Calculated properties

PBEsol gives Cu₂Pd₃ (I4/mmm, #139) a K0 of 190 GPa.

PBEsol gives FeHfMnSi₂ (I4̄m2, #119) a K0 of 191 GPa.

PBEsol predicts that AsAuBa₂ (Fm3̄m, #225) has a K0 of 41 GPa.

PET-OMAD-S (machine-learned potential) gives HfSr₂Te₄ (Pbam, #55) a K0 of 36 GPa.

MACE-MPA-0 (machine-learned potential) gives Zn3CdSe8 (R-3) a K0 of 55 GPa.

PBEsol gives SrRhAuGa2 (P4/nmm) a K0 of 90 GPa.

PBEsol gives CdLi₂SiTe₄ (I4̄2m, #121) a K0 of 30 GPa.

r2SCAN gives Ba₃Si₈Sr (P3̄m1, #164) a K0 of 57 GPa.

MACE-MPA-0 (machine-learned potential) gives PdPt₃Si₄ (Pm, #6) a K0 of 179 GPa.

PET-OMAD-S (machine-learned potential) predicts that InMg₂Y₃ (P4/mmm, #123) has a K0 of 46 GPa.

PBEsol gives BaFeCoP2 (I-4m2) a K0 of 102 GPa.

PBEsol gives Al₄LaY₅ (P4/mmm, #123) a K0 of 53 GPa.

HSE06 predicts that BaPo₄Sr₃ (Pm3̄m, #221) has a K0 of 30 GPa.

PBEsol gives CuO₆ScSr₂ (Fm3̄m, #225) a K0 of 142 GPa.

PBEsol predicts that Al₂As₂In₂PSb (Cmm2, #35) has a K0 of 62 GPa.

PBEsol gives Al₂PSb (P4̄m2, #115) a K0 of 67 GPa.